Calculations on Li2CdSiS4 (Pmn21) with DFT (r2SCAN) yield an electronic permittivity of 4.35, a lowest optical vibration at Γ of 52 cm⁻¹, a highest vibration at Γ, with the longitudinal shift of 565 cm⁻¹ and a mean frequency of the polar vibrations of 154 cm⁻¹.